DFT results

crystal	system	theory	remark	mean Cl-Ga ICOHP for added Cl bonded to 1 Ga [eV]	avg. Cl-Ga bond order from ICOBI, added Cl on 1 Ga
a rearranged form of bare β-Ga2O3(010), after adsorbing 2.9 HCl per nm²	1.37 nm² cell	r²SCAN+rVV10	from a provisional projection	-7.15	0.91